* low-density amorphous InGaZnO₄ (5.53 g/cm³), O atom (neighbours Ga at 1.88 Å (which has 4 O), Zn at 1.96 Å (4 O), In at 2.40 Å (6 O), In at 2.41 Å (6 O)), pristine, quenched model 3, 1 eV broadening, energies calibrated against the measured ZnO peak: LAK with a full core hole on r2SCAN geometries (remark: not checked against measurements; a learned potential made the glass) peak cross-section of the O K-edge absorption (1st of 2 peaks) 1.00 Mb, peak cross-section of the O K-edge absorption (2nd of 2 peaks) 0.75 Mb
* non-crystalline In-Zn oxide of metal composition In:Zn = 1:1, O atom (neighbours Zn at 2.16 Å (which has 4 O), Zn at 2.27 Å (4 O), In at 2.30 Å (5 O), In at 2.35 Å (6 O), In at 2.40 Å (6 O)), pristine, quenched model 4, 1 eV broadening, energies calibrated against the measured ZnO peak: LAK with a full core hole on r2SCAN geometries (remark: not checked against measurements; a learned potential made the glass) peak cross-section of the O K-edge absorption (1st of 2 peaks) 0.83 Mb, peak cross-section of the O K-edge absorption (2nd of 2 peaks) 1.18 Mb
* amorphous-phase Ga₂O₃, O atom (neighbours Ga at 1.84 Å (which has 4 O), Ga at 1.95 Å (5 O), Ga at 1.99 Å (6 O)), pristine, quenched model 1, 1 eV broadening, energies calibrated against the measured ZnO peak: r2SCAN with half a core hole (remark: not checked against measurements; a learned potential made the glass) peak cross-section of the O K-edge absorption (1st of 2 peaks) 0.97 Mb, peak cross-section of the O K-edge absorption (2nd of 2 peaks) 1.28 Mb
* amorphous indium gallium zinc oxide with an atomic ratio of In:Ga:Zn = 1:3:2, O atom (of a hydroxyl; neighbours Zn at 2.03 Å (which has 5 O), In at 2.11 Å (6 O), Zn at 2.23 Å (6 O); H at 0.967 Å; 0.97 Å from the defect) at interstitial H (charge +1; as a hydroxyl; nearest metals Zn at 2.4 Å, In at 2.4 Å, Zn at 2.5 Å, Zn at 2.7 Å and Zn at 2.7 Å), broadened by 1 eV, energy scale aligned to the experimental peak of ZnO: r2SCAN with half a core hole (remark: not checked against measurements; a learned potential made the glass) peak cross-section of the O K-edge absorption (1st of 3 peaks) 1.04 Mb, peak cross-section of the O K-edge absorption (2nd of 3 peaks) 0.99 Mb, peak cross-section of the O K-edge absorption (3rd of 3 peaks) 1.12 Mb